Simulation summary

the reaction Al(acac)(CH3)* → Al(CH3)* + acac* on Ru(10-15) (acac: acetylacetonate) was studied in rev-vdW-DF2 (remark: the saddle is mainly another motion than the bond's breaking), where its Al-O separation at the saddle point for the dissociating bond equals 1.97 Å, its ν<sub>imag</sub> of the transition state (magnitude, slab frozen) equals 71 cm^-1, its q<sub>ads</sub>(TS), net Bader charge equals 0.18 e and its ZPE correction to E<sub>a</sub>,fwd equals -0.01 eV.
Within rev-vdW-DF2 on r²SCAN+rVV10 geometries, 1T-ZrS<sub>2</sub> monolayer, free-standing, with one top-side S point vacancy and one Co atom (remark: the same calculation in r2SCAN+rVV10 missed its lab check) is found to have an adsorption energy at the most stable site, relative to the isolated atom (positive = bound) of 5.00 eV, a ΔE<sub>TS</sub> for atom permeation, referenced to the gas-phase atom of -2.61 eV, an energy relative to an adatom on the pristine sheet at its deepest site of -0.96 eV and an energy of the penetration transition state referenced to the adatom on the pristine sheet of 1.43 eV.
Within rev-vdW-DF2, CuI (P6<sub>3</sub>mc, no. 186) is found to have an ω<sub>max</sub> (no LO–TO splitting) of 166 cm^-1, a zero-point vibrational energy of 0.016 eV atom⁻¹ and a molar vibrational entropy at 298 K (per mole of formula units) of 100.0 J/(mol K).
Within r²SCAN with half a core hole, an O atom (neighbours In at 2.14 Å (which has 5 O), In at 2.18 Å (5 O), In at 2.22 Å (4 O), In at 2.23 Å (5 O); 2.48 Å from the defect) at an O vacancy (charge 0; the missing O was bonded to 3 In; nearest metals In at 1.5 Å, In at 1.9 Å, In at 2.9 Å, In at 3.5 Å and In at 3.7 Å) in In-Ga-Zn oxide (amorphous, 4:1:1 metal atomic ratio) (broadening = 1 eV, energy calibrated to expt. ZnO peak) (remark: such values missed their lab check; a learned potential made the glass; the structure isn't a minimum in HSE06) is found to have a rising-edge energy at 0.25 Mb in the O K-edge absorption spectrum of 531.14 eV, an E<sub>centroid</sub> (O K-edge XAS, 528–548 eV) of 538.31 eV, an O K-edge XANES peak energy (peak 1 of 2) of 533.4 eV and an energy position of oxygen K-edge XANES peak 2 of 2 of 539.4 eV.
Ge (Fd-3m) doped with 1.56 at.% substitutional B (6.8×10²⁰ cm⁻³) (periodic arrangement of neutral dopant atoms, cell size and shape as in the undoped r2SCAN bulk) was studied in r2SCAN (remark: not checked against measurements), where its calculated strain-induced band-gap shift (dopant lattice strain only) equals 0.050 eV.
thermal ALD of Ir on Ir(111) from Ir(cod)Cp, then chd (doses: 10 Pa for 2 s then 100 Pa for 10 s, with 5 s purges, chd: 1,3-cyclohexadiene, cod: 1,5-cyclooctadiene) was studied in a mean-field microkinetic model on r²SCAN+rVV10//rev-vdW-DF2 (worse than guessing on published processes) (remark: this model missed its lab check; the model has no sink for the precursor's carbon, so any that stays limits growth; no growth of Ir, with solid C favoured; that may be false, as this functional puts deposition too far uphill), where its net Ir GPC at 400 °C equals 0.00 atoms/nm².
gaseous TiCl4(NH3) (name: amminetetrachlorotitanium) was studied in binary-encounter-Bethe (BEB) theory on Hartree-Fock orbitals with an ωB97M-V threshold (remark: not checked against measurements; Hartree-Fock's electronic state may differ from DFT's), where its σ<sub>max</sub> (total electron-impact ionization) equals 18.0 Å² and its electron energy at which the ionization cross section peaks equals 73 eV.
wurtzite Al0.67Sc0.33N with B on 16.7% of the cation sites ((0001) film at 0% biaxial strain, one quasi-random Al24Sc16B8N48 cell, single domain) was studied in r²SCAN+rVV10 (remark: not checked against measurements), where its C11 equals 292 GPa, its C12 equals 154 GPa, its C13 equals 125 GPa, its C33 equals 205 GPa and its C44 equals 97 GPa.
Within B3LYP-D4/C-PCM, hydrolytic cleavage of the silicon–oxygen bond of the SiO<sub>2</sub> model compound SiF<sub>3</sub>-OSi(OH)<sub>3</sub> by H<sub>3</sub>O⁺ in aqueous acid (associative pathway, 3 additional explicit waters, etchant concentration 1 mol/L) (remark: this method missed its lab check; probably too high, as the hydronium must stay beside the bond) is found to have a Gibbs free energy at 25 °C of the upper point relative to the lower point (points taken from the ωB97M-V barrier) of 62.5 kJ mol⁻¹.
Within r2SCAN, Mn at the Ru(0001)/Si-terminated 3C-SiC(111) coincidence interface (substituting at the Ru site of greatest compression, areal density one solute per 0.76 nm², 4:3 cell matching, rotation angle 30°, SiC in-plane strains of 1.4% and 1.4%) (remark: not checked against measurements; an idealized interface, with no sites tried inside the SiC) is found to have a segregation energy ΔE<sub>seg</sub> from a bulk Ru substitutional site (negative if bound) of -0.02 eV.
H2O adsorbed on a full inhibitor layer of ethanol (bound by EtOH + OH* → C2H5O* + H2O; 4.1 per nm²) on a-TiO<sub>2</sub> (4.1 OH/nm²) (A = 1.46 nm² per cell) was studied in r²SCAN+rVV10 (remark: this method missed its lab check on layers' densities and losses; one patch of a glass that a learned potential made), where its molecular ΔE<sub>ads</sub> (negative for binding) equals -0.87 eV.
Within RPBE on r²SCAN+rVV10 geometries, Ta/InSe monolayer with one upper-face Se monovacancy (one Ta atom, no substrate) (remark: not checked against measurements; may not be converged; a trap on the path costs more to leave; from below, a trap on the path costs more to leave) is found to have a through-layer migration barrier for an atom landing on the upper face, relative to its landing site of 0.51 eV and an E<sub>a</sub> for penetration of the sheet from below, from the landing site of 0.99 eV.
the intermediate in the aqueous cleavage of the Ge-O bond of GeH3-OH by H2O2 (keeping its O-O bond) (3 further explicit waters, etchant at 1 mol/L, associative path; at this point: adduct) was studied in B3LYP-D4/C-PCM, where its distance between the central Ge and the leaving O equals 2.488 Å.
Within LAK on r²SCAN geometries, a Zn atom (neighbours O at 1.91, 1.93, 1.94 and 2.03 Å; nearest metal Zn at 2.91 Å; 4.03 Å from the defect) at interstitial H (charge 0; as H on metal; nearest metals Zn at 1.7 Å, Zn at 1.8 Å, Zn at 2.1 Å, Ga at 3.3 Å and Ga at 3.5 Å) in amorphous gallium zinc oxide with an atomic Ga:Zn ratio of 2:1 (remark: a learned potential made the glass; this form is never the stable one in HSE06) is found to have an atomic s spin population ρ<sub>s</sub> in the PAW sphere of -0.003 electrons, an on-site p spin magnetisation within the PAW radius of -0.002 electrons and an on-site d spin population (PAW sphere) of 0.010 electrons.
Within rev-vdW-DF2, a 4-layer stack of GaSe in AbbA BccB AbbA BccB stacking (bottom-up stacking notation, uppercase anions) (remark: not checked against measurements) is found to have a lattice constant (fixed at the monolayer value) of 3.783 Å, an interlayer binding energy per interface of 15.64 meV/Å^2, a potential step ΔV (upper minus lower vacuum) of -24.2 mV and a vertical electric polarisation P_2D (upwards taken as positive) of -0.214 pC/m.
A Zn atom (neighbours O at 1.90, 2.03 and 2.09 Å; H at 1.60 Å; nearest metal Zn at 2.60 Å; 1.6 Å from the defect) at an O vacancy holding one H (charge -1; as H on metal; the missing O was bonded to 1 In, 1 Ga and 2 Zn; nearest metals Zn at 1.8 Å, In at 2.0 Å, Ga at 2.2 Å, Zn at 2.3 Å and In at 3.4 Å) in non-crystalline InGaZnO<sub>4</sub> formed by cooling at 270 kelvin per picosecond was studied in HSE06 ΔSCF on r²SCAN geometries (remark: not checked against measurements; a learned potential made the glass; it may ionize in a larger cell; metals trap two of the electrons, and in HSE06 such forms are almost never as stable as charge +1; includes a lasting rearrangement of the glass; without the cell's charged background, about 0.2 eV higher per unit of positive charge), where its ΔE<sub>B</sub>(Zn 2p) with respect to the pristine-film Zn average equals -0.03 eV.
the gas-phase dissociative electron attachment e⁻ + Mg(SiH3)2 → Mg(SiH3) + SiH3⁻ was studied in ωB97M-V//ωB97X-D3(BJ) (remark: not checked against measurements), where its thermodynamic energy threshold E<sub>thr</sub> at 0 K equals 1.11 eV.
Ge-doped antipolar o-Hf<sub>0.5</sub>Zr<sub>0.5</sub>O<sub>2</sub> (Pbca) with Ge on 6.25% of cation sites and 1.56% of O sites vacant without charge compensation (unstressed, disorder represented by a single Hf<sub>15</sub>Zr<sub>15</sub>Ge<sub>2</sub>O<sub>63</sub> quasirandom cell) was studied in r2SCAN (remark: not checked against measurements), where its pseudocubic lattice parameter, shortest axis equals 5.023 Å, its b<sub>pc</sub> (a<sub>pc</sub> ≤ b<sub>pc</sub> ≤ c<sub>pc</sub>) equals 5.082 Å and its length of the longest pseudocubic cell edge equals 5.240 Å.
the gas-phase dissociation MoBr2⁻ → MoBr + Br⁻ was studied in ωB97M-V//ωB97X-D3(BJ) (remark: not checked against measurements), where its dissociation energy D_0 equals 2.58 eV.
Within rev-vdW-DF2, an antiparallel bilayer of WSe2 in AbA CbC stacking (bottom-up stacking notation, uppercase anions) (remark: not checked against measurements; sensitive to the choice of valence shells) is found to have an energy relative to AbA BaB stacking of 26.51 meV per unit cell and an interlayer spacing d (between the facing atomic planes) of 3.292 Å.
Within HSE06, an O atom (bonded to 3 Hf at 1.97 to 2.26 Å; 5.7 Å into the amorphous HfO2 from the interface) in a stack of non-crystalline HfO<sub>2</sub> layer over a non-crystalline InGaZnO<sub>4</sub> underlayer (remark: one small model of the interface) is found to have a ground-state IAO charge of O of -0.77 e.
Within LC-ωPBE-D3(BJ)/SMD//B3LYP-D4, the aqueous cleavage of the In-O bond of In(OH)2(H2O)-OSn(OH)3 (a cluster model of an oxide of In, Ga, Zn or Sn, such as IGZO or ITO) by HF with H3O⁺ (3 additional explicit water molecules, 1 M preassociated etchant, incoming ligand binds to the metal first) (remark: this method missed its lab check; the metal has fewer neighbors than in many solids, so may react far more easily than its film; the metal may hold too few waters; ωB97M-V's barriers on metals are below measured ones; forms with a further bridge, which can be much lower, were left out) is found to have an activation free energy at 25 °C (largest rise from the reactants or any earlier minimum) of 50.4 kJ mol⁻¹ and a common logarithm of the transition-state theory (TST) rate per bond per second with 1 molar pre-associated etchant at 25 °C of 4.0.
Within HSE06 (partly with r²SCAN force constants) + T-matrix and Boltzmann transport, Sb on Mg's site in MgO (Fm-3m) (charge +3, no free-carrier scattering, 1e20 defects/cm³) (remark: the same calculation in r2SCAN missed its lab check on dopants that give free carriers; the defect's scattering is probably a little low) is found to have a thermal conductivity (lattice part, 200 K) of 51.3 W/m-K, a thermal conductivity (lattice part, 400 K) of 29.0 W/m-K and a thermal conductivity (lattice part, 600 K) of 19.8 W/m-K.
Within ωB97M-V//ωB97X-D3(BJ), the gas-phase dissociative ionization e⁻ + SiH3(iPr) → SiH2(iPr)⁺ + H + 2 e⁻ (remark: not checked against measurements) is found to have a thermodynamic energy threshold E<sub>thr</sub> at 0 K of 10.77 eV.
polar orthorhombic Hf<sub>0.5</sub>Zr<sub>0.5</sub>O<sub>2</sub> with Ce substituting for 6.25% of the cations (polar-phase (111) in-plane lattice, ε<sub>∥</sub> = +1%, this phase in its lowest-energy epitaxial orientation, single quasirandom Hf<sub>15</sub>Zr<sub>15</sub>Ce<sub>2</sub>O<sub>64</sub> supercell) was studied in r²SCAN+rVV10, where its effective coordination number of cerium equals 6.7, its d<sub>mean</sub>(Ce), bond length equals 2.269 Å, its effective coordination number of hafnium equals 6.7, its d<sub>mean</sub>(Hf), bond length equals 2.142 Å, its effective coordination number of zirconium equals 6.7 and its d<sub>mean</sub>(Zr), bond length equals 2.153 Å.
The reaction AlMe2(OiPr) → AlMe(OiPr)* + Me* (AlMe2(OiPr) = isopropoxodimethylaluminium) on bare Cu(111) (0.88 nm² cell, gas at 10 Pa) was studied in transition-state theory on rev-vdW-DF2//r²SCAN+rVV10 (remark: this method missed its lab check on sticking probabilities), where its log10 of the rate constant from the adsorbed state in s⁻¹ at 250 °C equals 8.7.
The reaction Mo(NMe2)3* + H2 → MoH(NMe2)2* + HNMe2 on amorphous Al2O3 with 7.2 OH per nm², carrying the product of O-H* + Mo(NMe2)4 → O-Mo(NMe2)3* + HNMe2 (1.11 nm² cell, gas at 10 Pa) was studied in transition-state theory on HSE06-D3(BJ)//r²SCAN+rVV10 (remark: not checked against measurements; one patch of a glass that a learned potential made; the path was followed in a higher electronic state; the precursor's own reaction is doubtful; the slab has a lower form), where its Arrhenius activation energy for desorption of the gaseous product at 250 °C equals 1.31 eV and its log10 of the rate coefficient for desorption of the gaseous product in s⁻¹ at 250 °C equals 5.8.
the sublimation 1/2 Ga2(hmds)2(C7H17N2)2H2(s) → GaC13H36N3Si2(g) (C7H17N2 has SMILES CN(C)CC(C)(C)C[NH-]) (molecular crystal, space group P21/c, 2 formula units per primitive cell) was studied in r²SCAN+rVV10//rev-vdW-DF2 (remark: the same calculation in rev-vdW-DF2 missed its lab check on differences between like compounds), where its E<sub>sub</sub> (no ZPE or thermal corrections) equals 160.7 kJ mol⁻¹ and its approximate solid-to-gas enthalpy change at 298 K (static energy change − 2RT) equals 155.7 kJ mol⁻¹.
Within ωB97X-D3(BJ), gaseous TaCl(OEt)⁻ (triplet, anion of: chloro(ethoxo)tantalum) (remark: a ground state's spin is unsure) is found to have a R_Ta–Cl of 2.380 Å, a R_Ta–O of 1.891 Å and a chlorine–tantalum–oxygen angle of 179 degrees.
Within optB88-vdW//rev-vdW-DF2, the reaction HCOOH* → HCOO* + H* on Rh(111) (remark: the same calculation in rev-vdW-DF2 missed its lab check) is found to have an activation energy from the adsorbed reactant of 0.41 eV and an apparent activation energy relative to the gas-phase reactant of -0.36 eV.
An O atom (bonded to 2 In, 1 Ga and 1 Zn; 2.53 Å from the defect) at interstitial H (charge -1; as H on metal; nearest metals Zn at 1.7 Å, In at 2.0 Å, Ga at 2.5 Å, Zn at 3.0 Å and In at 3.1 Å) in In-Ga-Zn oxide (amorphous, 4:2:3 metal atomic ratio) was studied in r2SCAN (remark: not checked against measurements; a learned potential made the glass; usually not the lowest form at this charge; includes a lasting rearrangement of the glass; without the cell's charged background, about 0.2 eV higher per unit of positive charge; with the core hole its sign may differ), where its initial-state chemical shift of the O 1s binding energy from its mean in the defect-free film equals 0.03 eV and its ΔE<sub>B</sub>(O 1s, initial state) with respect to the same site in the defect-free cell equals -0.44 eV.
A C atom (in C6H16HfN2; bonded to 3 H and N; one of 2 alike) of the adsorbed product of the step O-H* + O-Hf(NEtMe)3* → (O)2Hf(NEtMe)2* + HNEtMe (earlier: Hf(NEtMe)4 binds at O-H and loses NEtMe as HNEtMe) on Si(100)-(2×1) with every dimer capped by one OH and one H, the OH groups aligned on one side of the row (surface coverage 0.85 nm⁻²) was studied in r²SCAN+rVV10 (remark: the product may have lower forms), where its length of the shortest carbon–hydrogen bond equals 1.09 Å, its longest C–H bond equals 1.10 Å, its C–N bond length equals 1.45 Å and its vertical distance above the highest heavy atom of the adsorbate-free surface equals 4.1 Å.